First-principles data

a free-standing (011) film of 4 cation layers cut from polar orthorhombic (Pca21) ZrO2 (polar axis c, with 3 H2O taken up on each face and 1 × (H⁺ taken off on the positive face and H⁺ added on the negative face) per 38 Å² cell) was studied in r2SCAN+rVV10 (remark: the same calculation in HSE06 missed its lab check; some molecules are loosely bound and turn easily; sensitive to the arrangement of H; the k-mesh can miss a band edge), where its ionization energy from the bulk VBM at the positive polar surface equals 6.79 eV and its bulk-based ionization potential (IP) of the negative polar face equals 6.76 eV.

an isolated slab with 3 metal-atom layers built from bulk non-polar Pbcn HfO$_2$ in the (110) orientation (indices based on a 4.9 × 5.7 × 5.2 Å unit cell, bare surfaces) was studied in r2SCAN+rVV10 (remark: not checked against measurements; the k-mesh can miss a band edge), where its mean IE of the two faces equals 6.84 eV, its mean of the top- and bottom-surface EAs equals 1.98 eV and its calculated band-gap energy (counting any surface states) equals 4.86 eV.

a free-standing Hf$_{0.5}$Zr$_{0.5}$O$_2$ slab (parent phase: monoclinic P21/c, orientation: ($\bar{1}$01), cation layers: 8) (Hf planes alternating with Zr planes, HCl coverage: 1 per 35 Å² cell on each face) was studied in one-shot HSE06 on r2SCAN+rVV10 orbitals and geometries (remark: not checked against measurements; sensitive to the arrangement of H; the k-mesh can miss a band edge), where its mean IE of the two faces equals 8.71 eV, its mean of the top- and bottom-surface EAs equals 3.26 eV and its calculated band-gap energy (counting any surface states) equals 5.44 eV.